With vdW-DF2, we obtain for a neutral In interstitial in Pd8In2Bi in P4/mmm (33-atom cell, from the pure elements) (remark: doubtful: it includes the strain energy of another functional's geometry) a defect formation energy of 2.5 eV.
Calculations on B$_4$Co$_4$La in P4$_2$/n, #86 with HISS yield a DOS near E$_F$ (about ±0.4 eV) of 0.245 states/eV per atom.
Calculations on MgTe$_3$Zn$_2$(010) in Cmc2$_1$, #36 (11.4 Å film) with HSE06 yield a surface energy of 0.3 J/m².
Calculations on SnClBr in Pnma with r2SCAN+rVV10 yield a lattice parameter a of 8.299 Å, a b of 4.181 Å and a c-axis lattice parameter of 9.818 Å.
With r2SCAN+SOC, we obtain for CdPbSe$_4$Zn$_2$(100) in I$\bar{4}$, #82 (15.3 Å film) a calculated band gap of 1.7 eV.
With HSE12, we obtain for CaSr$_2$(110) in I4/mmm, #139 (8.7 Å film) a DOS near E$_F$ (about ±0.2 eV) of 0.983 states/eV per atom.
With r2SCAN, we obtain for Ag$_2$In in P$\bar{6}$m2, #187 a lattice parameter a of 3.087 Å and a c-axis lattice parameter of 28.20 Å.
Calculations on BaN$_3$Sr$_2$Ta in Amm2, #38 with BLYP (remark: doubtful: it includes the strain energy of another functional's geometry) yield an E$_{form}$ of -1.3 eV per atom.
With LDA, we obtain for the (11-20) surface of KMg2Cd2As3 in R-3m (4.4 Å film) a calculated minimum direct band gap of 1.335 eV.
With HSE06, we obtain for the (001) surface of orthorhombic UPO4Cl in Cmcm (d_slab = 3.5 Å) an IP of 7.2 eV.
With sX-LDA, we obtain for a (010) slab of Al$_2$Te$_3$ (aluminum telluride) in Cc, #9 (6.3 Å film) a calculated minimum direct band gap of 1.513 eV. In experiments on bulk Al2Te3 (wurtzite, P63mc), the optical gap is 2.2 eV (300 K).
Calculations on ordered SnS$_{1.5}$Se$_{0.5}$ in Cm, #8 with r2SCAN+D3(BJ) yield a lattice parameter a of 13.66 Å, a b of 3.702 Å, a c-axis lattice parameter of 6.404 Å, a ρ$_{calc}$ of 4.788 g/cc, a mean NN distance of 2.592 Å and a conventional unit cell angle β of 117.9 °.
With r2SCAN, we obtain for HfPd$_4$Pt$_3$(100) in Immm, #71 (9.8 Å film) a DOS near E$_F$ (about ±0.2 eV) of 0.857 states/eV per atom.
Calculations on AlTa$_2$W in P4/mmm, #123 with MACE-MPA-0 (machine-learned potential) yield an arithmetic mean of the Voigt and Reuss shear moduli of 78.24 GPa, a VRH-averaged elastic modulus E of 208.6 GPa, an elastic stiffness constant C$_{11}$ of 309.8 GPa, an elastic stiffness constant C$_{12}$ of 191.2 GPa, an elastic stiffness constant C$_{13}$ of 149.1 GPa and an elastic stiffness constant C$_{33}$ of 287.8 GPa.
With EV93, we obtain for Ni substituting for Ag in AgNCO in P21/m (1 in 8) a total spin magnetic moment of the cell of 0.999 μ_B and a maximum atom-resolved spin moment of 0.873 μ_B.
With rVV10, we obtain for At$_2$Sn in P6$_3$mc, #186 a mean atomic volume of 44 Å^3/atom.